DFT results

| Formula | Symmetry | Functional | Sn-site bond length averaged over the 6 nearest neighbours [Å] |
|---|---|---|---|
| Pb2SnTiO6 | #14 | GGA-PBEsol | 2.058 |
| TaSnS2Se2 | #12 | PBE+D3(BJ) | 2.712 |